First-principles data

crystal  case  theory  remark  adsorption energy, negative when adsorption is favourable [eV]
(3-aminopropyl)triethoxysilane adsorbed on Si(100)-(2×1), with one Cl on each dimer atom  coverage 0.42 per nm², intact  rev-vdW-DF2//r2SCAN+rVV10  not checked against measurements  -0.86
OsO4 adsorbed on the α-cristobalite SiO2 (101) surface (4.9 single silanols nm⁻²)  undissociated, 0.61 molecules/nm²  rev-vdW-DF2//r2SCAN+rVV10  the same calculation in r2SCAN+rVV10 missed its lab check  -0.34
pyrrole adsorbed on TiN(111), with a full layer of O in the places of the next N  undissociated, 1.08 molecules/nm²  r2SCAN+rVV10  not checked against measurements; an idealized termination; a bond of the surface opens  -0.60
tBuOH adsorbed on Ru(0001), with a quarter layer of O in hcp hollows (2×2)  coverage 0.99 per nm², intact  rev-vdW-DF2  not checked against measurements  -1.09